DFT results

compound  space group  system  expt.  theory  remark  result
(11-20) AgInSn surface  P3m1  6.9 Å slab  -  r²SCAN+D3(BJ)  -  work function φ 4.1 eV
SnGe4SeTe4  R3m  (11-20) surface, 6.3 Å film  -  HSE03  -  calculated minimum direct band gap 1.044 eV
yavapaiite-type BaMoO8P2  -  -  -  GGA-PBEsol  -  formation enthalpy -2.5 eV/atom
GeSi5N8  Pm  Ga substituting for Si (site 4 of 5), 10% Ga  -  r²SCAN  -  a 7.724 Å; b 2.954 Å; unit-cell parameter c 7.730 Å; average bond length at the dopant site (4 nearest neighbors) 1.860 Å; change in cell volume per atom 2.348 %
Al2Se2ClBr  Pmm2  Te substituting for Br, under -1.2% of biaxial strain in the (001) plane (on the ordered crystal's own axes), 1 in 4  -  r²SCAN+D3(BJ)  doubtful: it includes the strain energy of another functional's geometry  substitution energy E_sub 2.6 eV
(010) ordered CdS0.25Se0.25Te0.5 surface  Cm  4.4 Å slab  -  GGA-PBEsol  -  valence band maximum below the vacuum level 5.6 eV
Mo2NbO10V  P4mm  -  -  GGA-PBE  -  a 6.815 Å; unit-cell parameter c 4.428 Å
O2Os  P4_2/mnm  N substituting for O (N_{O}), 1 in every 16 substituted  -  GGA-PBEsol  -  DOS within ~0.4 eV of E_F 0.573 states/eV per atom
(001) γ-AlLiO2 surface  -  9.4 Å slab  -  PBE+D3(BJ)  -  valence band maximum below the vacuum level 6.3 eV
ordered PbSn0.5Ge0.5S2  Pm  sheet, 1L  -  rev-vdW-DF2  doubtful  electron affinity 2.9 eV
BC8  -  sheet, closely spaced dopants  -  GGA-PBE  doubtful  work function φ 5.1 eV
perovskite AlNSc3  -  -  -  GGA-PBE  -  DOS within ~0.4 eV of E_F 0.428 states/eV per atom
Si5Ge11  Pm  -  -  DFT-LDA  -  formation enthalpy 0.0 eV/atom
In2Ga2AlP5  R3m  -  -  PET-OMat-S (machine-learned potential)  -  atomic volume 23 Å^3/atom
ordered AlAs0.8Sb0.2  Cm  P substituting for As (P_{As}) (site 1 of 4), 1 in every 12 substituted  -  HSE06@PBE  -  calculated maximum bandgap in the neighbourhood of the Fermi energy 1.224 eV; calculated E_LUMO − E_HOMO 1.224 eV
A-La2O3  -  N substituting for O (N_{O}) (6-fold site), 1 in every 18 substituted  -  PBE+D3  doubtful: it includes the strain energy of another functional's geometry  substitution energy E_sub 5.3 eV
AgInFe4O8  I-4m2  neutral O interstitial, 28-atom cell  -  GGA-PBEsol  doubtful  total spin magnetic moment of the cell 0.398 μB; largest atomic spin magnetic moment 3.745 μB
MgNiO2  C2/m  neutral O vacancy (V_{O}) (next to 2 Mg and 4 Ni), supercell size: 24 atoms, reference: pure elements  -  vdW-DF2  doubtful: it includes the strain energy of another functional's geometry  formation energy E_f 3.8 eV
(0001) Fe2O3 surface  R-3c  6.6 Å slab  Fe2O3 (α, R-3c): work function 5.4 eV (single crystal, (0001) face, polished and annealed)  GGA-PBEsol  -  work function φ 4.1 eV
Hf2S6Sn  C2/m  -  -  rev-vdW-DF2  -  formation enthalpy -1.3 eV/atom
BiSbTe3  P2/m  -  -  r²SCAN+D3(BJ)  -  a 7.522 Å; b 4.333 Å; unit-cell parameter c 10.71 Å; volumetric mass density 6.985 g/cm3; mean NN distance 3.047 Å; ∠(a, c) of the conventional cell 103.6 degrees
CsP2S6Tl  Imm2  -  -  GGA-PBEsol  -  softest optical mode frequency at q = 0 (negative if unstable) 23.17 cm^-1; ⟨ε_∞⟩ 5.024; directionally averaged long-wavelength refractive index 2.241
(001) FeNi surface  P2/m  6.2 Å slab  -  GGA-PBE  -  DOS within ~0.2 eV of E_F 0.923 states/eV per atom; DOS spin polarization near E_F -65.74 %; largest atomic spin magnetic moment 2.813 μB
CoCu2Pt3  P3m1  -  -  DFT-LDA  doubtful: it includes the strain energy of another functional's geometry  formation enthalpy 0.0 eV/atom
CrMoO12W2  Pmm2  -  -  GGA-PBEsol  -  atomic volume 14 Å^3/atom
NiSi2Ti  P4/mmm  neutral Si-on-Ti antisite defect (Si_{Ti}), cell size N_atoms = 32  -  DFT-LDA  -  DOS within ~0.4 eV of E_F 0.495 states/eV per atom
MnP  -  (001) film, ca. 9 Å thick  -  GGA-PBE  -  a 3.170 Å; b 5.200 Å; mean NN distance 2.282 Å; vertical distance between the top and bottom atoms 8.039 Å
(110) ordered Sn0.5Si0.5O2 surface  C222_1  15.8 Å slab  -  HSE06@PBE  -  calculated electronic band gap 4.2 eV
Ba2N  R-3m  -  -  optB86b-vdW  doubtful: it includes the strain energy of another functional's geometry  formation enthalpy -0.6 eV/atom
BaCaTi2O6  P4mm  -  -  SevenNet-0 (machine-learned potential)  -  atomic volume 13 Å^3/atom
(010) ordered GeS0.5Te0.5 surface  Cm  4.0 Å slab  -  GGA-PBE  -  valence band maximum below the vacuum level 5.0 eV
CGeMgS  Pmm2  -  -  PBE+D3  -  atomic volume 17 Å^3/atom